Relaxed structures from a DFT study of these cases:
- an O vacancy with added N near the interface of amorphous SiO2 on amorphous InGaZnO4
- an O vacancy near the interface of amorphous SiO2 on amorphous InGaZnO4

They can include metastable forms and reference structures, such as a clean host or a free molecule. Learned potentials proposed many of the starting structures, and made any amorphous part.

A periodic cell (Ga20In20NO149Si35Zn20, net moment 1 μB), relaxed in r2SCAN:
245
Lattice="11 0 0 0 11 0 0 0 26.3236" pbc="T T T"
Si 9.341 9.93 0.029
O 6.958 4.477 0.072
O 4.763 10.322 0.113
O 9.917 0.381 0.207
O 7.655 9.922 0.172
O 6.852 1.832 0.416
Zn 0.621 5.821 0.431
O 1.576 7.541 0.488
Zn 9.033 1.97 0.567
O 4.713 3.651 0.571
O 2.112 2.605 0.704
Ga 6.326 0.121 0.758
O 2.082 10.492 0.793
In 5.408 5.727 0.927
O 6.781 7.317 1.089
O 9.998 8.899 1.13
O 9.581 5.674 1.279
Ga 0.911 8.746 1.913
Zn 2.9 3.937 2.024
In 8.687 7.462 2.012
In 1.658 1.093 2.112
O 1.084 4.921 2.139
N 9.543 2.667 2.338
Ga 10.326 4.357 2.534
O 6.084 10.755 2.518
O 4.281 5.359 2.672
Zn 4.559 9.432 2.685
O 2.654 8.514 2.843
O 10.724 1.919 2.905
O 10.924 7.53 3.115
O 0.694 10.342 3.108
O 6.027 2.814 3.184
O 3.487 0.022 3.278
O 2.65 2.571 3.405
Zn 7.913 2.41 3.452
Zn 3.667 7.014 3.688
O 8.153 8.512 3.723
Ga 5.581 4.504 3.787
O 7.032 5.643 3.894
In 5.074 1.151 4.027
Zn 0.844 6.01 3.977
Zn 7.33 10.204 3.965
Ga 2.225 9.963 4.133
O 5.113 8.228 4.216
O 8.447 0.751 4.349
O 10.275 4.739 4.386
In 10.545 0.634 4.652
O 2.461 6.212 4.95
Zn 6.794 7.412 4.902
In 9.936 8.206 4.862
Ga 2.526 2.257 5.205
O 1.652 0.632 5.333
O 6.07 10.823 5.338
O 4.761 4.595 5.436
In 8.347 4.978 5.45
O 7.262 3.173 5.588
O 2.628 9.092 5.686
O 4.235 1.914 5.847
O 10.597 9.877 5.803
O 8.571 6.996 5.939
Zn 4.932 9.275 5.981
O 0.21 7.021 6.122
Zn 10.864 3.746 6.235
O 10.108 1.959 6.258
O 1.844 3.643 6.269
Ga 3.169 5.035 6.299
In 7.903 1.274 6.405
Ga 1.908 7.592 6.524
Ga 5.633 3.54 6.739
O 6.172 7.937 6.934
In 1.926 10.534 7.225
O 9.484 4.79 7.29
O 3.033 6.45 7.449
Ga 10.005 6.655 7.533
O 8.143 10.508 7.469
Ga 4.484 0.959 7.633
O 6.094 1.846 7.606
O 6.615 4.936 7.645
O 4.189 10.146 7.592
Zn 10.009 9.864 7.682
O 4.001 3.946 7.891
Ga 7.494 8.826 7.867
O 2.723 1.32 8.09
O 1.562 8.658 8.182
Zn 10.373 1.732 8.302
O 9.204 8.152 8.322
O 8.476 2.229 8.427
Zn 5.654 6.618 8.379
O 0.294 0.052 8.465
Ga 2.395 3.071 8.458
Ga 7.957 4.033 8.609
O 0.569 3.269 8.781
O 0.357 6.185 8.802
Ga 6.784 1.468 9.41
In 2.279 6.979 9.409
O 4.343 7.63 9.511
O 6.814 9.084 9.581
O 5 0.727 9.677
Ga 10.775 4.692 9.667
In 4.735 9.619 9.727
O 6.618 3.302 9.919
Zn 4.838 4.125 9.853
O 8.938 4.905 9.926
Zn 0.934 9.661 9.984
O 3.14 3.032 10.241
O 6.264 6.087 10.428
O 3.467 5.558 10.586
O 2.836 10.133 10.745
O 7.66 0.694 10.831
O 10.312 10.325 10.845
In 8.358 9.619 10.86
In 3.16 1.135 11.006
O 1.389 8.011 11.1
Ga 7.916 5.843 11.218
O 0.53 4.972 11.334
Ga 4.766 6.734 11.322
O 9.764 2.514 11.414
Zn 2.355 4.26 11.53
O 8.962 7.292 11.652
Ga 10.582 0.896 11.806
In 7.733 2.651 11.806
O 1.277 1.61 11.969
O 4.757 8.5 12.046
O 5.704 2.494 12.348
In 0.14 6.903 12.348
Zn 10.559 3.832 12.613
O 7.607 4.635 12.58
In 2.698 8.928 12.73
O 7.573 9.479 12.792
O 3.605 1.105 13.085
O 4.572 5.719 13.078
O 9.934 0.061 13.395
O 2.188 6.859 13.402
O 2.459 4.161 13.462
Zn 8.514 7.906 13.529
Ga 5.765 9.196 13.518
Si 5.116 1.533 13.55
O 10.223 5.497 13.642
O 5.939 0.13 13.67
Zn 7.92 0.203 13.682
O 10.405 8.394 13.683
O 1.375 10.164 13.754
In 5.963 4.224 13.896
Si 3.12 5.617 13.898
In 1.894 2.033 13.999
O 8.215 2.096 14.004
O 10.854 2.69 14.15
Si 10.838 9.89 14.129
O 6.673 7.765 14.398
O 4.093 9.203 14.51
O 5.118 2.537 14.791
Si 9.459 2.543 14.975
Si 9.761 5.446 15.19
O 8.671 6.647 15.433
O 9.08 4.023 15.536
O 6.362 5.311 15.533
O 3.435 5.627 15.487
Si 7.019 6.737 15.623
O 10.373 10.026 15.691
O 2.109 2.021 15.981
O 0.059 5.658 16.116
Si 4.066 9.681 16.075
O 9.714 1.542 16.216
O 5.391 10.579 16.289
O 2.754 10.514 16.485
O 7.906 10.741 16.483
Si 9.509 10.997 16.647
Si 3.615 5.103 17.014
O 6.658 7.415 17.044
Si 2.487 0.993 17.133
O 4.427 3.731 17.08
O 4.216 8.448 17.096
Si 6.525 0.169 17.252
O 6.336 1.77 17.402
O 2.116 4.929 17.632
Si 0.601 5.49 17.615
Si 4.985 2.509 17.945
Si 5.265 7.496 17.871
O 3.808 1.401 18.001
O 4.468 6.103 17.97
O 1.3 0.897 18.227
O 9.948 10.735 18.172
O 0.577 6.978 18.265
O 10.616 4.524 18.472
O 6.481 10.526 18.742
Si 10.944 0.676 19.04
O 10.113 2.043 19.27
O 5.734 8.068 19.324
O 5.369 3.053 19.433
O 2.607 8.114 19.577
Si 10.373 3.553 19.738
Si 1.171 7.37 19.7
Si 5.872 9.591 19.902
O 4.346 9.966 20.323
O 0.279 0.008 20.466
O 3.151 3.981 20.48
O 0.175 8.374 20.486
O 1.386 6.022 20.555
O 0.674 3.516 20.688
Si 4.736 3.818 20.688
O 9.127 4.062 20.66
Si 3.339 8.82 20.845
O 5.301 5.333 20.866
Si 1.797 4.571 21.101
Si 0.616 9.696 21.326
O 6.718 9.73 21.266
O 4.066 7.646 21.713
O 2.187 9.558 21.708
O 5.007 2.987 22.051
Si 5.037 6.4 22.051
Si 8.835 3.897 22.238
O 6.489 6.951 22.44
O 7.592 2.914 22.499
O 1.924 4.737 22.704
O 8.921 7.954 22.741
O 10.833 9.769 22.72
Si 6.752 10.302 22.799
O 6.076 0.771 22.896
Si 6.151 2.37 23.005
O 10.173 3.4 22.996
O 8.514 5.329 22.955
O 8.339 10.519 23.115
Si 7.888 6.807 23.184
O 4.393 5.579 23.319
Si 9.435 9.368 23.369
Si 2.949 5.093 23.888
O 6.087 9.309 23.865
O 5.881 2.851 24.532
Si 10.603 3.448 24.553
O 2.389 6.377 24.733
O 0.813 2.411 24.765
O 3.033 3.749 24.798
O 7.679 6.851 24.81
O 9.651 9.175 24.951
O 10.877 4.985 25.132
O 2.891 9.13 25.085
O 3.05 0.978 25.154
Si 2.301 2.424 25.425
O 9.222 3.14 25.38
In 8.733 5.232 25.695
Si 2.807 7.62 25.705
In 6.262 8.385 25.653
Si 3.182 10.522 25.925
Si 6.037 3.137 26.119
O 4.345 7.281 26.211

A periodic cell (Ga20In20NO149Si35Zn20, charge +3, net moment 2 μB), relaxed in r2SCAN:
245
Lattice="11 0 0 0 11 0 0 0 26.3236" pbc="T T T"
Si 9.468 9.934 0.034
O 10.105 0.364 0.22
O 7.792 9.96 0.215
O 1.604 7.723 0.424
O 6.926 1.923 0.525
Ga 6.42 0.173 0.619
O 4.756 3.717 0.615
O 2.265 2.496 0.66
Zn 9.044 1.805 0.796
In 5.449 5.797 0.867
O 2.986 10.498 0.897
O 6.736 7.426 1.07
O 9.451 5.796 1.185
O 10.027 8.879 1.181
O 1.325 5.092 1.715
Zn 3.019 3.98 1.867
In 2.117 0.969 2.049
N 10.46 2.908 2.018
In 8.584 7.523 1.977
Ga 0.814 8.561 1.977
Ga 10.602 4.92 2.31
O 5.848 10.772 2.314
O 4.347 5.491 2.646
Zn 4.385 9.468 2.637
O 0.246 2.252 2.731
O 8.759 0.984 2.877
O 0.741 10.429 2.928
O 2.508 8.508 2.953
O 6.075 3.041 3.169
O 10.834 7.453 3.2
O 3.002 2.585 3.326
Zn 7.494 10.491 3.409
O 3.469 10.975 3.547
Zn 3.552 6.991 3.661
O 8.043 8.675 3.651
In 4.999 1.368 3.807
Ga 5.568 4.665 3.849
Zn 7.726 2.309 3.883
O 7.044 5.761 3.957
O 10.164 4.875 4.093
In 10.399 0.7 4.247
Ga 2.083 9.952 4.186
O 4.973 8.296 4.305
Zn 0.603 6.034 4.564
O 6.752 0.663 4.794
In 9.78 8.317 4.82
O 2.397 6.192 4.939
Zn 6.728 7.493 4.903
Ga 2.495 2.361 5.111
O 1.393 0.856 5.183
In 8.462 4.978 5.399
O 9.508 2.107 5.521
O 4.665 4.677 5.474
O 10.426 10.068 5.626
O 4.176 1.807 5.743
O 7.113 3.369 5.735
O 8.534 7.053 5.896
O 2.432 9.282 5.853
Zn 4.59 8.919 6.109
O 0.105 7.214 6.178
O 1.872 3.615 6.294
Ga 3.038 5.123 6.33
In 7.707 1.403 6.546
Ga 5.532 3.697 6.823
Ga 1.682 7.871 6.828
O 6.087 7.824 6.959
In 1.366 10.874 7.108
Zn 10.371 2.694 7.201
O 7.852 10.515 7.329
Ga 4.364 0.866 7.355
O 9.3 4.94 7.388
O 2.797 6.586 7.496
Ga 9.83 6.766 7.548
Zn 9.731 10.044 7.533
O 4.561 10.094 7.602
O 5.882 1.881 7.737
O 3.898 4.037 7.913
O 6.437 4.984 7.873
Ga 7.281 8.879 7.882
O 10.666 0.681 8.023
O 2.663 1.229 8.02
O 8.589 2.451 8.242
O 1.247 9.073 8.238
Ga 2.32 3.034 8.337
O 9.076 8.318 8.292
Ga 7.889 4.134 8.647
Zn 5.653 6.647 8.554
O 0.512 3.369 8.672
O 0.233 6.369 8.844
In 2.246 6.802 9.547
Zn 9.549 1.246 9.561
Ga 6.379 1.47 9.556
Ga 10.728 4.775 9.582
O 4.235 7.58 9.566
O 6.732 9.028 9.642
Zn 4.76 4.08 9.826
In 4.646 9.557 9.811
O 4.848 0.605 9.989
O 6.571 3.277 9.978
O 8.917 4.822 10.044
Zn 0.924 9.522 10.143
O 3.047 2.94 10.157
O 7.791 0.694 10.447
O 6.293 6.148 10.539
O 3.494 5.459 10.664
O 10.309 10.479 10.713
In 8.359 9.469 10.867
O 2.733 10.069 10.861
In 3.092 1.089 11.094
O 1.374 7.891 11.152
O 0.529 4.916 11.269
Ga 7.927 5.819 11.311
O 9.76 2.297 11.367
Ga 4.769 6.657 11.443
Zn 2.325 4.12 11.521
O 8.99 7.291 11.671
In 7.735 2.58 11.848
Ga 10.679 0.798 12.086
O 1.287 1.65 12.068
O 4.747 8.45 12.072
O 5.733 2.331 12.316
In 0.177 6.796 12.445
Zn 10.605 3.74 12.538
O 7.617 4.553 12.621
In 2.722 8.872 12.823
O 7.595 9.465 12.794
O 4.592 5.651 13.131
O 3.592 1.051 13.156
O 2.213 6.797 13.437
O 2.45 4.114 13.456
Ga 5.767 9.13 13.541
O 9.896 10.878 13.476
Si 5.125 1.447 13.562
O 10.252 5.375 13.65
Zn 8.533 7.888 13.573
O 5.937 0.045 13.7
O 1.345 10.107 13.749
O 10.437 8.273 13.786
Si 3.134 5.547 13.942
Zn 7.893 0.078 13.977
O 8.231 2.004 13.985
In 5.999 4.169 13.966
In 1.961 2.071 14.117
O 10.829 2.567 14.057
Si 10.859 9.765 14.244
O 6.698 7.705 14.385
O 4.097 9.124 14.537
O 5.135 2.488 14.775
Si 9.469 2.481 14.96
Si 9.78 5.374 15.211
O 8.686 6.579 15.411
O 9.086 3.948 15.519
O 3.446 5.514 15.517
O 6.374 5.27 15.578
Si 7.038 6.693 15.642
O 10.425 9.947 15.799
O 2.071 2.011 16.087
Si 4.075 9.64 16.1
O 9.78 1.491 16.188
O 0.057 5.578 16.157
O 5.405 10.546 16.25
O 7.928 10.756 16.341
O 2.761 10.492 16.456
Si 9.534 10.972 16.681
O 6.674 7.402 17.034
O 4.448 3.658 17.142
Si 3.627 5.026 17.066
O 4.243 8.428 17.132
Si 6.548 0.126 17.207
Si 2.477 0.93 17.192
O 6.337 1.713 17.419
O 2.123 4.851 17.658
Si 0.625 5.465 17.666
Si 5.288 7.453 17.89
O 3.81 1.318 18.042
Si 4.989 2.429 18.014
O 4.488 6.061 17.97
O 0.691 6.984 18.234
O 9.855 10.778 18.233
O 1.28 0.762 18.259
O 10.62 4.572 18.579
O 6.59 10.407 18.644
Si 10.924 0.659 19.105
O 10.184 2.075 19.32
O 5.795 8 19.337
O 5.369 2.937 19.513
O 2.735 8.135 19.558
Si 1.307 7.373 19.667
Si 10.358 3.582 19.834
Si 6 9.536 19.866
O 4.503 9.955 20.34
O 3.086 3.776 20.483
O 1.564 6.006 20.477
O 0.305 8.347 20.479
O 0.241 10.978 20.524
Si 4.67 3.686 20.749
O 9.074 4.024 20.746
Si 3.455 8.834 20.839
O 0.595 3.609 20.862
O 5.157 5.227 20.92
Si 1.84 4.567 21.112
O 6.931 9.737 21.16
Si 0.71 9.67 21.336
O 4.152 7.65 21.733
O 2.298 9.605 21.665
O 4.908 2.88 22.141
Si 5.087 6.372 22.051
Si 8.789 3.845 22.323
O 6.614 6.799 22.295
O 7.468 2.979 22.573
O 2.05 4.838 22.697
Si 6.919 10.257 22.707
O 9.015 7.91 22.754
O 10.983 9.662 22.765
O 6.168 0.685 22.892
Si 6.096 2.282 23.055
O 10.031 3.182 23.119
O 8.6 5.288 23.106
O 8.489 10.502 23.091
Si 7.938 6.798 23.174
O 4.496 5.667 23.434
Si 9.553 9.321 23.374
O 6.31 9.123 23.662
Si 3.043 5.133 23.906
O 5.812 2.678 24.616
Si 10.585 3.324 24.626
O 0.87 2.377 24.766
O 3.056 3.796 24.829
O 2.434 6.387 24.837
O 7.685 6.883 24.798
O 3.134 0.996 24.998
O 10.863 4.931 24.999
O 9.741 9.147 24.974
O 3.002 9.203 24.962
Si 2.372 2.403 25.364
In 8.768 5.216 25.584
In 6.357 8.46 25.559
O 9.331 3.088 25.658
Si 2.877 7.755 25.697
Si 3.536 10.575 25.702
O 5.173 10.416 25.831
Si 6.066 3.163 26.136
O 6.935 4.55 26.244
O 4.385 7.404 26.235
Zn 0.983 5.817 26.27

A periodic cell (Ga20In20NO149Si35Zn20, charge +1), relaxed in r2SCAN:
245
Lattice="11 0 0 0 11 0 0 0 26.3236" pbc="T T T"
O 9.91 0.39 0.055
O 7.007 4.478 0.117
O 4.77 10.332 0.077
O 7.647 9.934 0.169
Zn 0.655 5.865 0.321
O 6.839 1.843 0.446
Zn 9.043 1.968 0.454
O 1.605 7.581 0.496
O 4.734 3.708 0.563
O 2.171 2.605 0.684
Ga 6.309 0.124 0.755
O 2.096 10.488 0.789
In 5.46 5.741 0.964
O 6.831 7.324 1.079
O 10.006 8.963 1.119
O 9.592 5.751 1.161
Ga 0.936 8.799 1.893
Zn 2.887 3.976 2.014
O 1.092 4.958 2.027
In 8.741 7.498 1.991
In 1.677 1.12 2.091
N 9.554 2.692 2.211
Ga 10.315 4.406 2.374
O 6.042 10.743 2.512
O 4.31 5.368 2.693
Zn 4.526 9.453 2.741
O 10.695 1.899 2.773
O 2.664 8.551 2.874
O 10.928 7.601 3.09
O 0.692 10.386 3.096
O 6.027 2.817 3.218
O 3.455 0.078 3.299
Zn 7.908 2.377 3.252
O 2.574 2.633 3.418
Zn 3.648 7.011 3.709
O 8.136 8.502 3.708
Ga 5.59 4.506 3.845
O 7.036 5.632 3.911
Zn 0.813 6.028 3.934
Zn 7.297 10.188 3.967
In 5.074 1.157 4.057
O 10.186 4.933 4.129
O 5.104 8.206 4.244
Ga 2.193 10.016 4.157
O 8.36 0.783 4.27
In 10.485 0.695 4.558
In 9.922 8.238 4.846
O 2.417 6.196 4.933
Zn 6.801 7.373 4.926
Ga 2.464 2.282 5.208
O 6.026 10.793 5.328
O 1.574 0.665 5.359
In 8.494 4.921 5.363
O 4.722 4.608 5.469
O 7.216 3.284 5.675
O 2.567 9.146 5.709
O 4.167 1.89 5.835
O 10.453 9.968 5.772
O 8.59 6.957 5.915
O 9.963 2.095 6.004
Zn 4.909 9.262 5.99
O 0.188 7.098 6.114
Ga 3.116 5.052 6.308
In 7.96 1.393 6.387
O 1.828 3.624 6.373
Ga 1.87 7.646 6.543
Zn 10.862 3.491 6.846
Ga 5.645 3.637 6.802
O 6.196 7.968 6.937
O 9.452 4.833 7.344
In 1.844 10.608 7.261
O 2.975 6.481 7.443
Ga 9.952 6.727 7.49
O 8.042 10.64 7.531
Ga 4.479 0.963 7.567
O 6.074 1.887 7.588
O 4.182 10.152 7.59
Zn 9.929 10.047 7.659
O 6.572 4.998 7.772
O 3.994 3.978 7.922
Ga 7.472 8.915 7.868
O 2.729 1.315 8.13
O 1.545 8.732 8.207
O 9.196 8.259 8.261
O 8.509 2.283 8.448
Zn 5.713 6.678 8.438
Ga 2.407 3.07 8.467
O 0.208 0.157 8.559
Ga 7.952 4.077 8.639
O 0.532 3.298 8.803
O 0.334 6.275 8.776
Zn 10.201 1.685 9.25
Ga 6.764 1.467 9.358
In 2.293 7.012 9.413
O 4.355 7.636 9.513
O 6.807 9.056 9.6
O 5 0.726 9.675
Ga 10.778 4.803 9.652
In 4.725 9.63 9.705
Zn 4.852 4.139 9.845
O 6.62 3.287 9.938
O 8.955 4.871 9.992
Zn 0.911 9.649 9.997
O 3.13 3.031 10.252
O 6.289 6.094 10.494
O 3.477 5.571 10.584
O 7.687 0.671 10.738
O 2.834 10.122 10.751
In 8.344 9.598 10.892
O 10.316 10.292 10.925
In 3.195 1.124 11.002
O 1.39 7.993 11.113
O 9.836 2.33 11.272
O 0.552 4.958 11.316
Ga 7.932 5.814 11.279
Ga 4.776 6.724 11.352
Zn 2.39 4.275 11.54
O 8.982 7.268 11.683
In 7.756 2.562 11.786
Ga 10.665 0.777 11.999
O 1.317 1.571 12.003
O 4.761 8.483 12.059
O 5.732 2.432 12.355
In 0.169 6.876 12.386
Zn 10.59 3.763 12.522
O 7.661 4.537 12.584
In 2.715 8.918 12.734
O 7.587 9.454 12.827
O 3.625 1.054 13.086
O 4.593 5.679 13.083
O 2.217 6.835 13.4
O 2.474 4.145 13.469
Ga 5.768 9.151 13.537
O 9.925 10.968 13.515
Si 5.131 1.483 13.559
O 10.254 5.419 13.611
Zn 8.525 7.875 13.555
O 5.95 0.084 13.701
O 10.425 8.313 13.764
O 1.368 10.113 13.769
Zn 7.913 0.125 13.853
In 5.988 4.168 13.887
Si 3.147 5.598 13.913
In 1.961 2.047 14.022
O 8.248 2.044 13.957
O 10.855 2.606 14.04
Si 10.862 9.8 14.224
O 6.671 7.709 14.396
O 4.095 9.171 14.518
O 5.104 2.501 14.788
Si 9.492 2.493 14.931
Si 9.789 5.397 15.162
O 8.678 6.582 15.396
O 9.131 3.963 15.511
O 6.378 5.246 15.528
O 3.456 5.609 15.498
Si 7.028 6.676 15.619
O 10.416 9.944 15.787
O 2.066 1.984 16.005
O 0.079 5.642 16.089
Si 4.073 9.649 16.084
O 9.772 1.493 16.165
O 5.398 10.552 16.287
O 7.915 10.756 16.409
O 2.759 10.482 16.486
Si 9.525 10.972 16.66
Si 3.622 5.081 17.028
O 6.68 7.358 17.039
Si 2.47 0.95 17.15
O 4.417 3.699 17.087
O 4.245 8.415 17.096
Si 6.537 0.151 17.235
O 6.326 1.746 17.401
O 2.118 4.92 17.631
Si 0.607 5.495 17.6
Si 5.291 7.463 17.875
O 3.793 1.37 18.005
Si 4.972 2.477 17.955
O 4.484 6.075 17.981
O 1.28 0.824 18.239
O 0.592 6.988 18.237
O 9.881 10.759 18.207
O 10.603 4.547 18.452
O 6.542 10.487 18.711
Si 10.917 0.677 19.063
O 10.125 2.069 19.257
O 5.766 8.049 19.32
O 5.356 3.016 19.444
O 2.617 8.149 19.531
Si 10.363 3.583 19.723
Si 1.194 7.385 19.668
Si 5.904 9.58 19.883
O 4.375 9.974 20.276
O 0.223 0.016 20.497
O 3.135 3.922 20.507
O 1.45 6.039 20.517
O 0.195 8.376 20.466
O 9.106 4.086 20.637
O 0.654 3.562 20.682
Si 4.724 3.791 20.696
O 5.257 5.321 20.84
Si 3.348 8.848 20.802
Si 1.802 4.586 21.097
Si 0.619 9.694 21.322
O 6.73 9.745 21.255
O 4.059 7.665 21.675
O 2.202 9.597 21.664
Si 5.019 6.411 22.007
O 5.027 2.987 22.069
Si 8.835 3.895 22.215
O 6.488 6.949 22.357
O 7.614 2.889 22.483
O 1.921 4.783 22.702
O 8.92 7.926 22.705
O 10.859 9.715 22.734
Si 6.77 10.299 22.793
O 6.096 0.766 22.935
O 10.194 3.413 22.946
Si 6.176 2.368 23.014
O 8.488 5.311 22.969
Si 7.86 6.804 23.139
O 8.362 10.5 23.1
O 4.394 5.617 23.305
Si 9.44 9.33 23.35
O 6.11 9.285 23.845
Si 2.967 5.096 23.881
O 5.93 2.877 24.541
Si 10.614 3.476 24.502
O 0.817 2.444 24.764
O 3.066 3.731 24.755
O 2.419 6.345 24.799
O 7.62 6.85 24.764
O 9.608 9.103 24.938
O 3.037 0.967 25.127
O 10.871 5.02 25.063
O 2.917 9.12 25.072
O 9.219 3.177 25.31
Si 2.316 2.426 25.399
In 8.722 5.256 25.607
In 6.273 8.393 25.645
Si 2.844 7.626 25.723
Si 3.187 10.521 25.904
Si 6.059 3.164 26.128
O 4.38 7.296 26.246
Si 9.33 9.935 26.302

A periodic cell (Ga20In20NO149Si35Zn20, charge +4, net moment 1 μB), relaxed in r2SCAN:
245
Lattice="11 0 0 0 11 0 0 0 26.3236" pbc="T T T"
O 6.92 4.571 0.036
O 9.953 0.548 0.055
O 7.748 9.949 0.213
O 1.621 7.592 0.382
O 6.775 1.898 0.479
Ga 6.315 0.138 0.619
O 4.695 3.783 0.59
O 2.295 2.486 0.652
O 2.247 10.374 0.689
Zn 8.88 1.856 0.863
In 5.415 5.819 0.919
O 6.544 7.568 1.137
O 10.105 9.115 1.108
O 9.427 6.095 1.233
O 1.204 4.992 1.746
In 8.482 7.892 1.742
Ga 0.983 8.819 1.728
Zn 3.058 3.966 1.86
In 2.151 0.976 2.03
N 10.864 3.321 1.991
O 5.973 10.806 2.385
Ga 10.71 5.791 2.546
O 4.278 5.515 2.686
O 8.872 1.228 2.846
O 0.357 2.585 2.764
O 2.626 8.602 2.832
Zn 4.629 9.427 2.777
O 0.037 7.585 3.011
O 0.774 10.541 2.953
O 6.104 3.12 3.201
O 3.037 2.586 3.308
O 3.547 -0.001 3.417
Zn 7.643 10.655 3.442
Zn 3.409 7.013 3.649
O 8.19 8.818 3.582
In 5.046 1.429 3.832
Ga 5.565 4.736 3.866
Zn 7.8 2.465 3.985
O 7.013 5.844 3.976
Ga 2.16 9.972 4.12
O 10.103 5.135 4.175
In 10.445 0.665 4.291
O 4.99 8.267 4.315
In 9.945 8.167 4.712
O 6.833 0.807 4.784
Zn 6.793 7.635 4.806
Ga 2.523 2.386 5.103
O 2.341 6.369 5.093
O 1.45 0.875 5.206
Zn 0.673 5.315 5.211
O 9.544 2.046 5.542
O 4.705 4.696 5.507
In 8.375 5.188 5.488
O 10.572 9.945 5.553
O 4.188 1.859 5.788
O 7.192 3.456 5.796
O 2.465 9.248 5.769
O 8.48 7.288 5.885
O 1.761 3.837 5.953
Zn 4.594 8.89 6.11
O 0.075 7.052 6.254
Ga 3.136 5.147 6.389
In 7.701 1.414 6.637
Ga 1.752 7.739 6.638
Ga 5.537 3.622 6.814
O 6.044 7.778 6.948
O 7.887 10.389 6.989
In 1.464 10.765 7.094
Zn 10.458 2.516 7.208
Zn 9.751 10.026 7.377
Ga 4.398 0.93 7.506
O 9.12 5.141 7.497
O 4.462 10.117 7.531
O 2.837 6.566 7.555
Ga 9.876 6.85 7.713
O 5.922 1.953 7.769
O 3.768 3.967 7.849
Ga 7.311 8.854 7.752
O 10.726 0.602 7.981
O 2.617 1.254 8.011
O 6.261 4.865 8.089
O 8.706 2.492 8.225
O 1.321 8.941 8.174
O 9.101 8.404 8.399
Ga 2.342 2.995 8.553
O 0.548 3.402 8.607
Zn 5.721 6.74 8.609
Ga 7.884 4.098 8.698
O 0.208 6.338 8.97
Zn 9.556 1.155 9.514
In 2.236 6.819 9.542
O 6.661 8.877 9.496
Ga 10.724 4.713 9.646
O 4.221 7.567 9.629
O 4.736 0.613 9.722
Zn 4.912 4.208 9.701
In 4.621 9.54 9.672
Ga 6.354 1.391 9.949
O 7.861 0.384 10.063
O 6.672 3.222 10.091
Zn 0.933 9.443 10.075
O 3.149 2.91 10.245
O 8.924 4.73 10.153
O 3.541 5.435 10.616
O 6.294 6.135 10.56
In 8.357 9.354 10.689
O 10.363 10.408 10.682
O 2.745 9.997 10.799
In 3.042 1.001 11.023
O 1.387 7.858 11.189
O 0.592 4.827 11.293
Ga 7.933 5.845 11.319
O 9.759 2.208 11.351
Ga 4.752 6.684 11.428
Zn 2.451 4.147 11.56
O 9.021 7.29 11.622
Ga 10.68 0.698 12.037
O 6.115 1.568 11.961
In 7.852 2.764 11.971
O 1.29 1.575 12.069
O 4.74 8.432 12.139
In 0.179 6.745 12.452
Zn 10.783 3.644 12.59
O 7.543 9.462 12.636
O 7.527 4.667 12.694
In 2.725 8.828 12.852
O 3.72 0.985 13.012
O 4.55 5.685 13.134
Si 5.289 1.284 13.357
O 2.459 4.074 13.485
O 2.166 6.761 13.49
Zn 8.552 7.978 13.496
O 9.914 10.831 13.466
O 10.223 5.324 13.629
Ga 5.764 9.081 13.608
Zn 7.931 0.053 13.803
O 10.45 8.246 13.772
O 1.367 10.095 13.779
O 8.303 1.978 13.956
Si 3.105 5.525 13.973
O 5.973 10.941 13.962
In 2.033 1.94 14.065
O 10.901 2.514 14.115
In 5.992 4.424 14.111
O 5.335 2.563 14.299
Si 10.873 9.732 14.26
O 6.828 7.744 14.443
O 4.081 9.065 14.603
Si 9.512 2.438 14.98
Si 9.819 5.335 15.217
O 9.102 3.912 15.511
O 3.522 5.486 15.522
O 8.786 6.569 15.517
O 6.438 5.379 15.753
Si 7.167 6.783 15.756
O 10.407 9.898 15.799
O 2.283 1.949 16.003
O 0.149 5.472 16.107
O 9.757 1.428 16.197
Si 4.045 9.551 16.181
O 5.368 10.437 16.401
O 7.915 10.669 16.441
O 2.739 10.41 16.564
Si 9.514 10.908 16.705
O 4.492 3.592 17.043
Si 3.695 4.987 17.075
O 6.729 7.517 17.111
Si 2.511 0.907 17.197
O 4.194 8.291 17.164
Si 6.543 0.06 17.28
O 6.327 1.662 17.401
Si 0.666 5.405 17.64
O 2.189 4.844 17.667
Si 5.315 7.416 17.937
Si 5.002 2.403 18.006
O 4.61 5.965 17.992
O 3.808 1.312 18.095
O 1.23 0.911 18.169
O 0.658 6.928 18.2
O 9.901 10.721 18.242
O 10.661 4.493 18.534
O 6.567 10.426 18.761
Si 10.924 0.684 19.07
O 10.083 2.041 19.319
O 5.764 7.981 19.394
O 5.379 2.989 19.473
O 2.669 8.024 19.588
Si 1.199 7.341 19.658
Si 10.371 3.539 19.814
Si 5.923 9.523 19.927
O 4.398 9.901 20.339
O 3.138 3.994 20.385
O 0.211 8.389 20.393
O 0.35 0.024 20.466
O 1.325 5.989 20.532
Si 4.698 3.77 20.7
O 0.667 3.466 20.772
O 9.157 4.076 20.771
O 5.313 5.259 20.927
Si 3.38 8.757 20.853
Si 1.797 4.554 21.063
Si 0.66 9.678 21.281
O 6.794 9.725 21.262
O 2.219 9.505 21.692
O 4.094 7.594 21.756
O 4.835 2.935 22.091
Si 5.074 6.358 22.081
Si 8.766 3.879 22.322
O 7.405 3.05 22.465
O 6.529 6.897 22.48
O 1.988 4.729 22.66
O 10.861 9.741 22.666
O 8.944 7.939 22.776
Si 6.79 10.331 22.768
O 6.095 0.786 22.905
Si 6.043 2.384 23.011
O 8.559 5.31 23.122
O 8.365 10.527 23.141
O 9.932 3.157 23.185
Si 7.917 6.805 23.246
Si 9.472 9.372 23.337
O 4.441 5.573 23.394
Si 2.998 5.015 23.849
O 6.08 9.32 23.789
O 5.805 2.839 24.569
Si 10.482 3.309 24.692
O 0.769 2.364 24.845
O 3.024 3.679 24.766
O 2.361 6.255 24.775
O 7.687 6.924 24.882
O 2.933 9.078 24.885
O 9.738 9.222 24.928
O 3.022 0.907 24.997
O 10.786 4.923 25.016
Si 2.299 2.341 25.349
In 6.192 8.425 25.546
Si 2.838 7.617 25.592
In 8.759 5.269 25.728
Si 3.247 10.458 25.717
O 9.249 3.149 25.772
Si 6.011 3.213 26.122
O 4.354 7.267 26.089
O 4.837 10.312 26.197
Zn 0.947 5.725 26.265
Si 9.44 10.074 26.257
